Simulation summary

According to r2SCAN meta-GGA, monoclinic C5OZr6 (C2/m, #12) has a relative increase in electrical resistivity with temperature at room temperature of 0.49 % per K, a ρ(77 K) of 0.99 μΩ·cm, a resistivity of a 8 nm nanowire along the most favorable of the three axes at room temperature of 37 μΩ·cm, a current-weighted carrier mean free path ℓ (300 K) of 10 nm, a Drude scattering time τ at room temperature of 13 fs and a κe (Wiedemann–Franz, 300 K) of 45 W/(m K).
At the r2SCAN+U level, CoRuF6 (R-3) shows a phonon cutoff frequency of 664 1/cm, an ωLO,max at Γ of 662 1/cm, an arithmetic mean of the phonon frequencies of 295 1/cm, a Debye temp. (from avg. phonon frequency) of 565 K, a width of the largest phonon bandgap of 59 1/cm and a zero-point energy of 54.8 meV per atom.
According to r2SCAN meta-GGA, Ba2LaCu2VO8 (P4/mmm) (remark: has imaginary modes; may be too low, without LO-TO splitting) has a phonon cutoff frequency of 735 1/cm.
At the r2SCAN meta-GGA level, hexagonal ScTe (P63/mmc, #194) shows a superconducting gap Δ of 0.021 meV, a London length λL of 100 nm, a SC coherence length (ξ) of 2000 nm, an electronic specific heat coefficient γ including electron-phonon enhancement of 4.4 mJ/(K² mol of formula units), a spin-summed Fermi-level DOS of 0.68 per eV per atom and a plasma energy ħω_p of 2.3 eV.
At the r2SCAN meta-GGA level, AgSbTeO6 (P-31c) (at 600 K) shows a cubic anharmonic force as a percentage of the harmonic force at classical thermal displacements of 18, a four-phonon scattering as a percentage of all scattering of heat-carrying phonons of 23 and a percentage of lattice thermal conductivity from wave-like tunnelling of 16.
At the r2SCAN+rVV10 level, tetragonal OTeTh (P4/nmm, #129) shows a Th RMS displacement per axis at 0 K of 0.028 angstrom, an O RMS displacement per axis at 0 K of 0.057 angstrom and a Te RMS displacement per axis at 0 K of 0.035 angstrom.
According to HSE06 + spin-orbit coupling, mobile electrons in rhombohedral B6Ba2CaO12 (R-3c, #167) has a Seebeck coefficient at 600 K and a carrier concentration of 1e+18 cm⁻³ of -510 uV/K, a Seebeck coefficient at 600 K and a carrier concentration of 1e+19 cm⁻³ of -314 uV/K and a Seebeck coefficient at 600 K and a carrier concentration of 1e+20 cm⁻³ of -137 uV/K.
According to r2SCAN meta-GGA, trigonal F6MgSrZn (P-31c, #163) has a mass-specific isochoric heat capacity at 298 K of 0.661 J/(g K).
According to HSE06 + spin-orbit coupling, holes in the valence band of orthorhombic AuKS (Cmcm, #63) has a Seebeck coefficient at room temperature and a carrier concentration of 1e+18 cm⁻³ of 532 uV/K, a Seebeck coefficient at room temperature and a carrier concentration of 1e+19 cm⁻³ of 337 uV/K, a Seebeck coefficient at room temperature and a carrier concentration of 1e+20 cm⁻³ of 171 uV/K and a Seebeck coefficient at room temperature and a carrier concentration of 1e+21 cm⁻³ of 84 uV/K.
At the r2SCAN meta-GGA level, tetragonal Li2NbO6Ta (P4mm, #99) shows a Δa/a (%) per 1% ΔV/V of 0.22 and a percent expansion of the c axis for 1% volume expansion of 0.55.
According to r2SCAN meta-GGA, AgB4O6F (C2) has a theoretical electronic band gap of 4.01 eV.
At the r2SCAN + spin-orbit coupling level, Ca2MgBiSb (Cmc21) (remark: The undoped crystal's own electrons and holes change the coefficient by 10 μV/K or more up to 10¹⁹ per cm³ at 600 K and up to 10¹⁹ at 900 K, and the second set's often at heavier doping and lower temperature too. Those values hang on the gap, and on giving electrons and holes the same relaxation time. r2SCAN usually makes a gap too narrow. HSE06 gives these bands a gap of 0.35 eV) shows an intrinsic a-axis conductivity normalised by the relaxation time τ at room temperature of 0.010 ×10¹⁸ per Ω m s, an intrinsic a-axis conductivity normalised by the relaxation time τ at 600 K of 0.32 ×10¹⁸ per Ω m s, an intrinsic a-axis conductivity normalised by the relaxation time τ at 900 K of 1.3 ×10¹⁸ per Ω m s, an intrinsic b-axis conductivity normalised by the relaxation time τ at room temperature of 0.0051 ×10¹⁸ per Ω m s, an intrinsic b-axis conductivity normalised by the relaxation time τ at 600 K of 0.15 ×10¹⁸ per Ω m s and an intrinsic b-axis conductivity normalised by the relaxation time τ at 900 K of 0.58 ×10¹⁸ per Ω m s.